{"formula": "AgAl4Cu2Ir", "sg": "P3m1, trigonal", "case": "neutral Al antisite on the Cu site (Al_Cu) (13-fold site), vs. pure elements, 32 atoms/cell", "xc": "r²SCAN+SOC", "ΔEf [eV]": 0.3}
{"formula": "N2VW", "sg": "P3m1, trigonal", "case": "neutral vacant W site (Va_W) (site 3 of 3), 48 atoms/cell", "xc": "r2SCAN", "average outward relaxation of the first-neighbor shell around the defect [Å]": 0.036, "maximum host-atom displacement Δr_max [Å]": 0.120}
{"formula": "B8P6SbAs", "sg": "Amm2", "xc": "r2SCAN", "heat of formation [eV per atom]": -0.3}
{"formula": "KLiS", "sg": "P63/mmc, hexagonal", "xc": "HSE06", "theoretical largest energy gap near the Fermi level [eV]": 3.828, "theoretical E_LUMO − E_HOMO [eV]": 3.828}
{"formula": "AlO3Y perovskite", "case": "substitutional P impurity at the O site (P_O) (4-fold site), 8.33% P-doped", "xc": "HSE06", "theoretical largest energy gap near the Fermi level [eV]": 4.043, "theoretical E_LUMO − E_HOMO [eV]": 0.000}
{"formula": "Al4Co2CuRu", "sg": "R-3m, rhombohedral", "case": "neutral vacant Cu site (Va_Cu), vs. pure elements, 32 atoms/cell", "xc": "HSE06", "remark": "doubtful: it includes the strain energy of another functional's geometry", "ΔEf [eV]": 0.2}
{"formula": "AgAu2CoIn", "sg": "P3m1, trigonal", "case": "substitutional Ru impurity at the Co site (Ru_Co), 1-in-6 replacement", "xc": "r2SCAN", "remark": "doubtful", "total spin magnetic moment of the cell [μ_B]": 10.11}
{"formula": "mu-phase Ni6Ta7", "case": "substitutional Nb impurity at the Ta site (Nb_Ta) (15-fold site), 1-in-28 replacement", "xc": "r2SCAN", "density of electronic states g(E) within roughly 0.4 eV on either side of the Fermi level [states/eV per atom]": 0.889}
{"formula": "ordered Hf0.5Ti0.5Ni", "case": "thin film exposing the (11-20) face, ~8 Å thick, indexed on the ordered crystal's axes", "xc": "PBEsol", "density of electronic states g(E) within roughly 0.2 eV on either side of the Fermi level [states/eV per atom]": 0.979}
{"formula": "ordered AuIn0.5Al1.5", "sg": "P-4m2, tetragonal", "case": "substitutional Ge impurity at the In site (Ge_In), 1-in-4 replacement", "xc": "LDA", "density of electronic states g(E) within roughly 0.4 eV on either side of the Fermi level [states/eV per atom]": 0.291}
{"formula": "F6Na2Th", "sg": "P-31m, trigonal", "case": "neutral native Na interstitial (Na_i), 27 atoms/cell", "xc": "LDA", "remark": "doubtful", "total spin magnetic moment of the cell [μ_B]": 0.001, "maximum local spin moment [μ_B]": 0.000}
{"formula": "Cu2Si", "sg": "P-62m, hexagonal", "case": "neutral H interstitial defect (H_i), 27-atom simulation cell, Cu-rich chemical potentials", "xc": "HSE06", "remark": "doubtful: it includes the strain energy of another functional's geometry", "ΔEf [eV]": 1.6}